First-principles data

[PBEsol on HSE06 bands+SOC] wurtzite AlSb (space group #186), (0001) biaxial strain, ε = +0.75%: electron mobility at 300 K (mean over directions) = 1487 cm²/(V s), electron mobility at 300 K (in the strained plane, on average) = 2066 cm²/(V s), electron mobility at 300 K (normal to the strained plane) = 328.4 cm²/(V s), hole mobility at 300 K (mean over directions) = 575.8 cm²/(V s), hole mobility at 300 K (in the strained plane, on average) = 695.1 cm²/(V s), hole mobility at 300 K (normal to the strained plane) = 337.2 cm²/(V s) [lab value: unstrained AlSb (F-43m): electron mobility = 200 cm²/(V s) (298 K); unstrained AlSb (zincblende, F-43m): hole mobility = 400 cm²/(V s) (300 K)]